First-principles data

At the transition-state theory on r2SCAN+rVV10 level, one Au adatom on strained W(110) (εxx = εyy = +3%) (remark: not checked against measurements) shows a site-to-site jump frequency per path along the easiest direction at 25 °C of 3.5e+07 s⁻¹, a site-to-site jump frequency per path along the easiest direction at 100 °C of 2.8e+08 s⁻¹, a site-to-site jump frequency per path along the easiest direction at 250 °C of 2.9e+09 s⁻¹ and a site-to-site jump frequency per path along the easiest direction at 400 °C of 1.1e+10 s⁻¹.
According to harmonic transition-state theory on rev-vdW-DF2, CH3OH* → CH3O* + H* on Rh(111) with 2.5 nm⁻² of preadsorbed N,N'-dimethylacetamidinate (1.57 nm² cell, Me-amd: N,N'-dimethylacetamidinate) (remark: this method missed its lab check on clean surfaces' barriers; any barrier to entering the layer is left out) has a common logarithm of the reaction probability per surface collision from the gas phase at 300 °C, layer blocking not included of -2.8.
According to optB88-vdW//rev-vdW-DF2, the surface reaction (CH3)2NNH2_ads → CH3N(CH2)NH2_ads + H_ads on Ru(0001) with 9.8 × 10¹⁴ cm⁻² of preadsorbed CO (in-plane cell area 1.02 nm²) (remark: the same calculation in rev-vdW-DF2 missed its lab check on clean surfaces' barriers; the layer rearranges into a higher form than its reference, and a lower one may exist; any barrier to entering the layer is left out) has a transition-state energy relative to the gas-phase reactant of -0.64 eV.
At the ωB97M(2) with measured sublimation enthalpies and rev-vdW-DF2's formation energy of the solid level, the reaction 3 MoO2Br2(g) + 12 SiH3Cl(g) → MoSi2(s) + 2 MoOBr3(g) + 6 SiCl2(g) + 4 SiO(g) + 18 H2(g) (remark: the same calculation in ωB97M-V missed its lab check) shows an enthalpy of reaction at 298 K of 11.68 eV.
According to r2SCAN meta-GGA, a Zn atom (neighbours O at 1.90, 1.91 and 1.98 Å; nearest metal Zn at 3.03 Å; 3.19 Å from the defect) at interstitial H (charge +1; as a hydroxyl; nearest metals Zn at 2.5 Å, Zn at 2.6 Å, Zn at 2.6 Å, Zn at 2.7 Å and Zn at 2.7 Å) in amorphous Ga-Zn oxide (Ga:Zn = 1:5) (remark: not checked against measurements; a learned potential made the glass; includes a lasting rearrangement of the glass; without the cell's charged background, about 0.2 eV higher per unit of positive charge; with the core hole its sign may differ) has an initial-state Zn 1s core-level binding energy shift relative to the Zn average in the defect-free film of 0.90 eV and a Zn 1s binding energy shift without final-state effects, relative to the same atom in the absence of the defect of 0.73 eV.
According to DFT (PBEsol), a perovskite (SrTiO3)_8 cell with Bi occupying 1 and Na occupying 1 of the Sr positions (minimum-energy configuration among those sampled, fully optimized, P1 symmetry, a ≤ b ≤ c in pseudocubic notation) (remark: not checked against measurements; functionals give different space groups) has a lattice constant a of 3.874 angstrom, a b lattice parameter of 3.883 angstrom, a lattice parameter c of 3.921 angstrom, a volume per formula unit of 58.98 Å3, an average bond angle at the anions bridging octahedra of 166.5 ° and a maximum deviation from 90° of the angles between lattice vectors of 0.1 °.
At the HSE06 hybrid DFT level, an O vacancy near the a-Al2O3/ZnO(11-20) interface (3-coordinated site (all Al) in amorphous Al2O3, 4.2 Å away from interface 1) (remark: one site in one model; one charge is only metastable; a lower structure may be missing; this method missed its lab check; includes rebonding) shows a defect transition level above the valence band of ZnO for charge +1 → +2, without lattice relaxation after the transition of 1.82 eV, a lattice relaxation energy following the vertical +1 → +2 transition of 3.36 eV and a ΔQ between the relaxed geometries of charge states +2 and +1 of 6.9 amu^½ Å.
At the ωB97X-D3(BJ) level, gaseous InMe2(iPr-amd)⁺ (doublet, cation of: (N,N'-diisopropylacetamidinato)dimethylindium) shows a zero point energy (ZPE) of 8.614 eV.
According to HSE06 on r2SCAN geometries, an O atom (bonded to 2 In and 1 Ga; 3.27 Å from the defect) at an O vacancy (charge +2; the missing O was bonded to 3 In; nearest metals In at 2.7 Å, In at 2.7 Å, Ga at 2.8 Å, In at 2.9 Å and In at 3.2 Å) in amorphous In-Ga oxide (In:Ga = 1:1) (remark: such values missed their lab check; a learned potential made the glass) has a ¹⁷O C_Q of 5.59 MHz.
At the r2SCAN meta-GGA level, the complex formed by a beryllium-for-boron substitution and a carbon-for-nitrogen substitution in zincblende boron nitride (most favourable atomic arrangement for each defect charge) (remark: not checked against measurements) shows a relaxation volume in charge state -1 with the Fermi level at the valence band maximum of 4.8 Å3, an Ω_rel for q = -1 with EF at the conduction-band minimum of 4.3 Å3, a formation energy shift per percent of tensile biaxial (001) strain, q = -1, at EF = EV of -185 meV/%, a rate of change of the formation energy with uniaxial-stress tensile strain along [110], q = -1, Fermi energy at the valence band edge, lowest value over orientations of -114 meV/% and a strain coefficient of the formation energy (tension positive) for uniaxial loading along [110] with free lateral relaxation, most positive over orientations, charge -1, Fermi level at EV of -72 meV/%.
At the rev-vdW-DF2 level, N2H4 adsorbed on Ir(211) precovered with 1.6 (Cp) per nm² (1.82 nm² cell) shows a Bader charge on the adsorbate (net) of 0.25 e, a change in surface work function after adsorption of -0.64 eV and a highest-frequency harmonic mode of the adsorbate of 3401 1/cm.
At the rev-vdW-DF2 level, the reaction Co(acac)2* → Co(acac)* + acac* on Si-terminated CoSi2(111) precovered with 2.7 acac per nm² (1.49 nm² cell, acac: acetylacetonate) (remark: this method missed its lab check on clean surfaces' barriers; the barrier may be far too high, as the path may not begin at the reactant's lowest pose; the layer rearranges into a higher form than its reference, and a lower one may exist; the search may have missed a lower arrangement of the layer) shows a transition-state energy relative to the gas-phase reactant of 0.71 eV.
At the DD-r2SCAN level, the complex formed by substitutional bismuth and substitutional carbon in Ge (germanium) (net spin moment: 1 μB for charge 0, 0 μB for charge -1) (remark: from an extrapolated curve; such values missed their lab check) shows a lattice relaxation energy in charge state -1, starting from the relaxed structure of charge state 0 of 0.08 eV and a mean number of phonons emitted (Huang–Rhys factor) on relaxing in charge state -1 from the charge 0 geometry of 5.2.
According to r2SCAN + T-matrix and Boltzmann transport, a tungsten-for-indium substitution in InP (indium monophosphide) (charge state q = 0, spin S = 1/2, defect density 1×10²⁰ cm⁻³) (remark: this method missed its lab check; leaves out scattering by the defect's spin or reorientation; sensitive to a small gap between the defect's levels) has a drop in κ_lat at room temperature of 51 % and an additional thermal resistivity at room temperature of 16 m K/kW.
According to B3LYP-D4/C-PCM, transition state 3 for the OH⁻-mediated scission of the Si–Si bond in Si(OH)3–SiH(SiH3)2 (model cluster for Si) in water (3 further explicit waters, etchant at 1 mol/L, associative path; at this point: H transfer) has a r(Si–Si_leaving) of 3.959 angstrom and an imaginary-mode frequency νi (magnitude) of 1449 1/cm.
According to r2SCAN+rVV10, the etch step (*N)2(*NH)SiCl + HF(g) + H2O(g) → (*N)2SiClF + *NH2 + H2O(g) (HF breaking the Si-N back bond (to *NH), with H2O as the proton's relay) on β-Si3N4(0001) with 6.0 Cl and 6.0 NH per nm² (1.50 nm² cell) (remark: not checked against measurements; the path runs on past a lower adduct) has a ΔE (separated reactants → separated products) of 1.30 eV, a ΔE (separated reactants → adsorbed products) of 1.05 eV and an E_des of the gaseous product of 0.24 eV.
According to r2SCAN on HSE06 geometries, C on O's site next to Ti on Hf's site in HfZrO4 (Pc) (polar orthorhombic phase, Hf and Zr in alternate (001) planes, charge +1, spin 1/2, on the O site with 2 Hf and 1 Zr at a mean 2.11 Å, about C1 symmetry, nucleus: C with 1 O at 1.38 Å, 1 Ti at 2.02 Å, 1 Hf at 2.29 Å and 2 Zr at 2.59 to 2.94 Å, part of the defect and with the most spin) (remark: this charge is never the stable one) has a local spin population from Voronoi analysis of 0.597 electrons.
According to PBE0-D3(BJ)/SMD//B3LYP-D4, the aqueous oxidation of the Si-H bond of Si-H at a corner of a ten-atom cage cut from silicon and capped with H, as on a (111) face (a cluster model of silicon) by H2O2 with HCl (extra explicit H2O: 3, etchant: 1 M and preassociated, oxidation: single-step) (remark: this method missed its lab check; B3LYP-D4 and ωB97M-V disagree, so the saddle may be misplaced) has a Gibbs free energy barrier at 25 °C (largest rise from the reactants or any preceding minimum) of 114.4 kJ/mol and a log10 of the reaction rate per bond in 1/s from the Eyring equation at 25 °C with the preassociated etchant complex at 1 M of -7.2.
At the r2SCAN ΔSCF on r2SCAN+rVV10 geometries level, a surface O atom (bonded to 2 Al, and to Zr of the adsorbate; level with the adsorbate-free surface's top heavy atom; one of 3 alike) beside the adsorbed product of the step O-H* + (O)2ZrCl2* → (O)3ZrCl* + HCl (earlier: ZrCl4 binds at O-H and loses Cl as HCl, then the grafted group loses Cl as HCl to another O-H) on hydroxylated (0001) surface of α-Al2O3 with a bridging OH density of 15.3 nm⁻² (at a coverage of 0.73/nm²) (remark: its lab check passed, but had no case like this; the product may have lower forms) shows a binding energy Eb of the oxygen 1s level with respect to the vacuum level of the surface without adsorbates (calibrated to one measured line) of 534.27 eV, a ΔEB(O 1s) relative to the substrate line of 0.03 eV, a ΔBE_initial(O 1s) vs. substrate peak of 0.19 eV and an O 1s core-level shift from the substrate line (final-state part only) of -0.16 eV.
At the DFT (PBEsol) level, W substituting for Al at the Σ7 (321)[-111] symmetric tilt grain boundary in CsCl-type RuAl (1.0 solute atoms per nm²) (remark: not checked against measurements; the solute's site lies off the boundary plane) shows a minimum E_seg with respect to an equivalent bulk RuAl site (negative if bound) of 0.20 eV.
At the PBE0-D3(BJ)//ωB97X-D3(BJ) level, the gas-phase protolysis Al(CH3CH(CH3)O)(CH3)2 + HBr → Al(CH3CH(CH3)O)(CH3)Br + CH4 (remark: the same calculation in ωB97M-V missed its lab check on activation energies) shows an activation enthalpy at 298 K relative to the separated reactants on the singlet surface of -7.8 kJ/mol.
According to HSE06 ΔSCF on r2SCAN geometries, the complex formed by a beryllium-for-gallium substitution and a silicon-for-gallium substitution in GaN (gallium mononitride) (charge 0, atom: N with 1 Si at 1.75 Å, 2 Ga at 1.98 Å and 1 Be at 2.02 Å, 1.8 Å from the defect) (remark: such values missed their lab check) has a ΔEB(N 1s) relative to the perfect crystal of 0.00 eV.
According to DD-RSH-CAM, interstitial Ag in rhombohedral LaAlO3 (R-3c) (remark: the guest may have taken a host atom's site) has a nearest-neighbour Ag–O distance, charge state -1 of 2.26 angstrom.
According to BEEF-vdW on rev-vdW-DF2 geometries, an ordered monolayer of the carboxylic acid C13H26O2 (R-COOH → RCOO* + H*, R = dodecyl, H* on a surface anion) on bare tetragonal SrTiO3(001), SrO-ended (molecules packed at 4.95 per nm², 3 to a cell) (remark: not checked against measurements; includes a rearrangement of the surface) has a reaction energy per molecule relative to the uncoated surface and gas-phase molecules (negative = favorable) of -2.60 eV.
At the RPBE-D3//r2SCAN+rVV10 level, WCl5 adsorbed at the bare (001) face of monoclinic HfO2 (coverage 0.95 per nm², reacted: split into WCl4 (on Hf and O) and Cl (on Hf), 1 W-Cl bond opened) (remark: not checked against measurements; the surface is metastable, as it has a lower form; other products may be lower) shows an E_ads for reactive adsorption from the gas phase (negative if exothermic) of -3.66 eV.
At the PW6B95-D3(BJ)//ωB97X-D3(BJ) level, the gas-phase formation of WHBr4 and SiBr(CH3)3 from WBr5 and SiH(CH3)3 via ligand exchange (remark: not checked against measurements; strong spin-orbit coupling is left out) shows an enthalpy change of the reaction at 298 K of -26.9 kJ/mol.
At the r2SCAN molecular dynamics level, one impact of a neutral 50 eV Ar atom on Si(100)-(2×1):Br with one Br per dimer Si atom (incident at 30° from the normal, on a line that passes 1.73 Å from Br 2.1 Å above the top and 1.54 Å from Si 1.2 Å below the top, slab at 0 K) (remark: one trajectory, not a mean) shows a closest approach d_min of the incident particle to any Br atom of 1.86 angstrom, a closest approach d_min of the incident particle to any Si atom of 1.43 angstrom, a peak recoil kinetic energy of any single Si atom in the slab of 23.20 eV and a peak recoil kinetic energy of any single Br atom in the slab of 4.09 eV.
According to HSE06 hybrid DFT, the complex formed by a magnesium-for-zinc substitution and a tin-for-zinc substitution in ZnO (zinc monoxide) (charge +1, spin 1/2, about Cs symmetry, nucleus: O with 1 Mg at 2.02 Å, 1 Sn at 2.02 Å and 2 Zn at 2.05 Å, 2.02 Å from the atom with the most spin) (remark: probably depends on the cell's size) has a PAW-sphere p spin population of the atom of 0.047 electrons.
At the r2SCAN + harmonic transition-state theory level, chlorine hopping between interstitial positions in NbN (niobium(III) nitride) (P-6m2, hexagonal) (Cl on the N site with that atom kicked out in the ground state, along the fastest diffusion direction, [001], HCl and H2 at 1 bar each, assuming a dilute solution and no compound formation) (remark: not checked against measurements; the small cell strains the interstitial, raising its energy; the small cell strains the saddle, raising its energy; a lower path may have been missed; reaching this path from the most stable site may cost more) shows a log10 permeability in atoms/(m·s) at 100 °C of -154.3, a log10 permeability in atoms/(m·s) at 400 °C of -77.8 and a log10 permeability in atoms/(m·s) at 800 °C of -42.3.
At the HISS level, the complex formed by a carbon vacancy and a hydrogen interstitial in diamond (carbon) (net spin moment: 0 μB for charge +1, 1 μB for charge 0) (remark: may be a broken-symmetry spin state; from an extrapolated curve; such barriers missed their lab check, and real ones can be far lower) shows a classical hole capture barrier at charge 0 from the configuration coordinate diagram of 0.20 eV.
According to LAK with a full core hole on r2SCAN geometries, an O atom (of a hydroxyl; neighbours Ga at 1.87 Å (which has 4 O), In at 2.24 Å (6 O), Zn at 2.49 Å (4 O); H at 0.973 Å; 0.97 Å from the defect) at interstitial H (charge +1; as a hydroxyl; nearest metals Ga at 2.3 Å, Ga at 2.6 Å, In at 2.7 Å, Zn at 3.0 Å and Ga at 3.2 Å) in amorphous In-Ga-Zn-O (In:Ga:Zn = 1:4:1) (broadened by 1 eV, energy scale aligned to the experimental peak of ZnO) (remark: such values missed their lab check; a learned potential made the glass) has a rising-edge energy at 0.25 Mb in the O K-edge absorption spectrum of 534.21 eV, an O K-edge absorption centroid position in the 528–548 eV window of 539.43 eV, an O K-edge NEXAFS peak position (1st of 2) of 535.9 eV and an energy position of oxygen K-edge XANES peak 2 of 2 of 538.4 eV.
According to ωB97M-V/SMD//B3LYP-D4 with no outer waters, the aqueous conversion of [VO(C3H2O4)(H2O)3] (distorted octahedral, doublet, ligand bound by 2 carboxyl O) to [VO(C3H2O4)(H2O)2] (square pyramidal, doublet, ligand bound by 2 carboxyl O) (balanced by liquid water; ligand, in any protonation state: malonate) (remark: not checked against measurements) has a Gibbs energy change under standard-state conditions at 25 °C of 2.8 kJ/mol.